Formula & Space group & System & Functional & Remark & Result & measured \\
\hline
ordered Sn0.2Ge0.8S0.2Te0.8 & R3m, #160 & - & DFT (r2SCAN) & - & electron band mass 0.12 m₀ & - \\
In3Cu5O4 & P2 & neutral H interstitial, 24-atom cell & DFT (PBE) & - & maximum atomic displacement in the host lattice 0.744 angstrom & - \\
BaAg2SnS4 & I222, #23 & - & DFT (PBEsol) & - & theoretical band gap 0.27 eV & band gap 1.88 eV (orthorhombic, single crystal) \\
AgCuS & Pnma, #62 & - & DFT (PBE) & - & lattice constant a 8.336 angstrom; length of lattice vector b 4.024 angstrom; c lattice constant 6.640 angstrom & - \\
ordered Hf0.5Zr0.5Se1.5S1.5 & Pm, #6 & As replacing S (site 3 of 3), 1-in-12 replacement & DFT (PBE) & doubtful: it includes the strain energy of another functional's geometry & energy of substitution 2.34 eV & - \\
α-PbO2-type TiO2 (001) & - & 4.9 Å slab & DFT (PBEsol) & - & nearest-neighbor distance averaged over all atoms 1.800 angstrom; distance between the top and bottom atomic planes of the slab 3.972 angstrom; shortest nearest-neighbor distance 1.794 angstrom & - \\
Hf2TaC3 (100) & C2/m, #12 & 13.6 Å slab & DFT (PBE) & doubtful: the k-mesh, or the interpolation on it, may be too coarse & DOS within ~0.2 eV of EF 0.179 states/eV per atom & - \\
CaMgZn4As4 & P-1, #2 & neutral As self-interstitial, vs. pure elements, 30 atoms/cell & DFT (PBEsol) & - & E_form 2.17 eV & - \\
Al2SbAs & P-4m2 & - & rSCAN & - & average volume per atom 26.1 Å3/atom & - \\
galena (PbS) & Fm-3m & (110) surface, 8.3 Å film & HSE06@PBE & - & conduction band minimum below the vacuum level 3.12 eV & PbS (Fm-3m): electron affinity 4.6 eV (300 K) \\
MoB4 & Immm & - & DFT (PBEsol) & - & lattice constant a 2.941 angstrom; length of lattice vector b 4.950 angstrom; c lattice constant 5.756 angstrom & - \\
KAg2SbTe4 (100) & I-42m, #121 & 7.3 Å slab & DFT (PBEsol) & - & surface energy γ 0.16 J/m^2 & - \\
ordered Ta0.5Nb0.5S4 & P422, #89 & - & DFT (PBEsol) & doubtful & DOS within ~0.4 eV of EF 0.237 states/eV per atom & - \\
Bi3SbSe3Te3 & Cm, #8 & - & PET-MAD-S 1.6+D3(BJ) (machine-learned potential) & - & compression modulus 32 GPa & - \\
K & - & (0001) film, about 8 Å thick, with Na for the outermost K & PBE+SOC & - & DOS within ~0.2 eV of EF 0.815 states/eV per atom & - \\
TiGeO4 & Cmmm & (010) surface, 9.6 Å film & DFT (PBEsol) & - & surface energy γ 1.14 J/m^2 & - \\
Sr4As2O & I4/mmm, #139 & Ca replacing Sr (10-fold site), 1-in-20 replacement & MACE-MPA-0 (machine-learned potential) & - & energy of substitution 0.21 eV & - \\
Ta6CN5 & Amm2, #38 & - & DFT (r2SCAN) & - & DOS within ~0.4 eV of EF 0.125 states/eV per atom & - \\
NaLaCd4P4 (100) & P2/m, #10 & 7.0 Å slab & SevenNet-0 (machine-learned potential) & - & surface energy γ 0.32 J/m^2 & - \\
Mg5ZnCdSe7 & Imm2, #44 & neutral Se vacancy (site 2 of 7), 28 atoms/cell & HSE06@PBE & - & theoretical largest energy gap near the Fermi level 1.479 eV; theoretical highest occupied to lowest unoccupied eigenvalue gap 1.479 eV & - \\
ordered In0.2Ga0.8Sb & Cm, #8 & neutral H at an interstitial site, 30 atoms/cell & DFT (PBEsol) & - & maximum atomic displacement in the host lattice 0.556 angstrom & - \\
Na2LiAg2F5 & Imm2 & - & DFT (PBE) & doubtful & hole conductivity effective mass (directional harmonic mean) 2.041 m₀ & - \\
Sc4InGa & P-6m2 & - & DFT (PBE) & - & DOS within ~0.2 eV of EF 1.345 states/eV per atom; VRH shear modulus G 38.35 GPa; Young's modulus (Voigt–Reuss–Hill average) 97.14 GPa; elastic modulus C11 121.5 GPa; elastic modulus C12 66.10 GPa; elastic modulus C13 30.61 GPa & - \\
CoRuCu2Al8 & I4/mmm & - & DFT (PBEsol) & - & formation enthalpy -0.23 eV/atom & - \\
hcp Cd (0001) & P6_3/mmc, #194 & 15.9 Å slab & DFT (PBE) & - & nearest-neighbor distance averaged over all atoms 3.020 angstrom; distance between the top and bottom atomic planes of the slab 14.36 angstrom; shortest nearest-neighbor distance 3.020 angstrom & - \\
Th2Al5Pt & Amm2, #38 & - & MACE-MPA-0 (machine-learned potential) & - & VRH shear modulus G 35.48 GPa; Young's modulus (Voigt–Reuss–Hill average) 94.68 GPa; maximum phonon frequency at Γ (simulation cell) 306.7 cm-1; ν_VRH 0.334; polycrystalline longitudinal sound velocity 4.251 km s⁻¹; isotropic aggregate VS 2.121 km s⁻¹ & - \\
ordered Ge1.5SnSi0.5N4 & Pm, #6 & - & MACE-MPA-0 (machine-learned potential) & - & average volume per atom 13.7 Å3/atom & - \\
BiSbTe3 & C2/m & sheet, 2 layers & PBE+D3 & - & ionization potential 4.88 eV & - \\
TiSi (100) & Cmmm, #65 & 7.2 Å slab & rVV10 & - & theoretical band gap 0.00 eV & bulk TiSi (Pnma): band gap 0 eV (metallic, no gap) \\
ordered Sn0.5Ge0.5Te (11-20) & C2/m, #12 & 8.6 Å slab & hybrid DFT (HSE06) & - & ionization potential 4.59 eV & - \\
ordered TaW0.5Mo0.5Al6 & Pmmm, #47 & neutral Al vacancy (site 6 of 6), 32 atoms/cell & DFT (PBEsol) & - & mean outward relaxation of the nearest neighbours around the defect -0.057 angstrom; maximum atomic displacement in the host lattice 0.145 angstrom & - \\
MgCd2Te3 & P3m1, #156 & - & DFT (PBE) & - & lattice constant a 4.646 angstrom; c lattice constant 11.35 angstrom; crystallographic density Dx 4.947 g/cc; nearest-neighbor distance averaged over all atoms 2.836 angstrom; shortest nearest-neighbor distance 2.818 angstrom & - \\